HSE06 run on HfSi5N8 in Cmc21, #36 finished: calculated direct band gap = 3.83 eV, calculated electronic band gap Eg with SOC included = 3.70 eV, calculated density = 4.60 g/cm3, energy relative to competing phases = 62 meV per atom
r2SCAN run on Co4IrPt4 in I4/mmm, (001) surface finished: energy of oxygen adsorption with the regularized-restored SCAN (r²SCAN) functional = 1.76 eV
r2SCAN run on Ga2Nd2SrO7 in P42/mnm, #136 finished: volume = 12.5 Å^3/atom
the study of a defect (r2SCAN, against HSE06's band edges, with one trapped carrier's self-interaction removed) run on HfO2 in Pca21, #29, scandium atom occupying a hafnium lattice site (Sc_Hf) finished: defect formation energy at mid-gap under the most favorable growth conditions = -0.32 eV
r2SCAN+rVV10 run on LiYC2N4 in Pbcn, #60 finished: volume = 12.8 Å^3/atom
r2SCAN run on Ni18Fe3Li2B6 (0001) surface in R-3m, #166 (remark: on the FeNi6 side of (0001), O next to Fe and Ni, H to Ni) finished: final-state energy for H2O dissociation onto adjacent sites (r2SCAN) = -1.81 eV
an optimally tuned hybrid (PBE-based, with a spin-orbit correction) run on Al2Cd15Ca2Si6O32 in P-1, #2 finished: calculated direct–fundamental bandgap difference (optimally tuned hybrid functional) = 0.00 eV
r2SCAN+U run on AlSc3Mn2O8 in P4332, #212 finished: modulus of rigidity = 71 GPa, Young's modulus (Y) = 187 GPa
r2SCAN+rVV10 run on Sr8K2Te9 (0001) surface in R-3m, #166 finished: semilocal EA = -0.64 eV, semi-local DFT ionization potential (IP) = 1.48 eV
r2SCAN, against HSE06's band edges run on wolframite-type WMgO4 in P2/c, #13, interstitial chlorine atom (Cl_i) finished: donor level below the CBM = 1.87 eV, acceptor ionization energy = 2.98 eV, deepest defect level measured from the nearest band edge = 1.87 eV
r2SCAN run on Li2ZnSnSe2S2 in P21 finished: calculated density = 3.77 g/cm3, energy relative to competing phases = 11 meV per atom, cohesive energy = 3.35 eV/atom
r2SCAN+U+rVV10 run on MoWO6 in P21, #4 finished: modulus of rigidity = 53 GPa, Young's modulus (Y) = 118 GPa